First-principles data

Calculations on Zn4Hf (Imma, No. 74) with r2SCAN yield a field gradient Vzz (Hf) of -12.2 ×10²¹ V/m², a field gradient's asymmetry (Hf) of 0.05, a quadrupole coupling size (Hf) of 998 MHz and a highest NQR line (Hf) of 214 MHz.

With r2SCAN+rVV10, we obtain for CuFr2Sb (Cmcm, No. 63) a field gradient Vzz (Fr) of -9.67 ×10²¹ V/m², a field gradient's asymmetry (Fr) of 0.13, a field gradient Vzz (Cu) of -9.04 ×10²¹ V/m², a field gradient's asymmetry (Cu) of 0.22, a quadrupole coupling size (Cu) of 48.1 MHz and a highest NQR line (Cu) of 24.2 MHz.

With r2SCAN, we obtain for Ca2OTe (P4/nmm, No. 129) a field gradient Vzz (O) of -1.45 ×10²¹ V/m², a field gradient's asymmetry (O) of 0.00, a quadrupole coupling size (O) of 0.901 MHz, a highest NQR line (O) of 0.270 MHz, a field gradient Vzz (Te) of -2.31 ×10²¹ V/m² and a field gradient's asymmetry (Te) of 0.00.

Calculations on Ir3ScB4 (P6_3/m, No. 176) with r2SCAN yield a field gradient Vzz (Sc) of -0.03 ×10²¹ V/m².